| crystal | symmetry | functional | remark | incompressibility [GPa] | measured |
|---|---|---|---|---|---|
| rock-salt cadmium(II) telluride | #225 | DFT-PBEsol | - | 56 | bulk modulus = 68.7 GPa (6-coordinate, high-pressure phase) |
| AlMoWCu | #216 | EAM (force field) | - | 137 | - |
| Hf2Ti5N7 | Immm | PET-OMAD-S (machine-learned potential) | - | 255 | - |
| W$_2$S$_3$Se | #156 | PBE+D3(BJ) | - | 64 | - |
| Ni$_2$SSe | #156 | SevenNet-0 (machine-learned potential) | - | 79 | - |
| GaIn$_2$ScO$_6$ | #146 | DFT-PBE | - | 162 | - |
| Bi$_3$AlIn$_2$ | #156 | DFT-PBEsol | - | 38 | - |
| AlPtFeMn | #216 | MACE-MPA-0 (machine-learned potential) | - | 182 | - |
| NbMoSi$_4$ | #38 | PET-MAD-S 1.6 (machine-learned potential) | doubtful: it relaxed to a cell whose proportions differ from the given one's by over 8% | 168 | - |
| NbW | Pm-3m | MACE-MPA-0 (machine-learned potential) | - | 271 | - |
| Nb | Im-3m | rSCAN | - | 177 | bulk modulus = 171 GPa (isothermal, K' fixed at ultrasonic value, high-pressure X-ray diffraction) |
| dysprosium orthogallate | #161 | MACE-MPA-0 (machine-learned potential) | - | 128 | - |
| SiC | P-6m2 | DFT (LDA) | - | 207 | SiC (β, F-43m): bulk modulus = 220 GPa |
| VCa$_3$O$_4$ | #221 | DFT-r2SCAN | - | 130 | - |
| GaScN$_2$ | #123 | MACE-MPA-0 (machine-learned potential) | - | 192 | - |
| ZrRbCsBr$_3$I$_3$ | #5 | PET-OMAD-S (machine-learned potential) | - | 10 | - |